gas-phase reaction BMe2(Me-amd) → BMe2 + Me-amd, Me-amd: N,N'-dimethylacetamidinato / a collision-limit estimate on PBE0-D3(BJ) (remark: not checked against measurements) / log10 of an upper bound on the high-pressure rate constant in s⁻¹ at 200 °C -33.6 / log10 of an upper bound on the high-pressure rate constant in s⁻¹ at 300 °C -24.2 / log10 of an upper bound on the high-pressure rate constant in s⁻¹ at 400 °C -17.6
F in place of one Pd atom 3.9 Å below the Pd(100) surface / BEEF-vdW on rescaled rev-vdW-DF2 geometries (remark: the same calculation in rev-vdW-DF2 missed its lab check on pure metals) / E_sub (F from HF(g) − ½H2(g), Pd to Pd(s)) 2.46 eV